compound  functional  VBM of LiCl relative to ZrO2 [eV]  CBM of LiCl relative to ZrO2 [eV]
LiCl(100)/tetragonal ZrO2(001), coincidence cell 2  r2SCAN+rVV10 with HSE06 band edges  0.861  3.06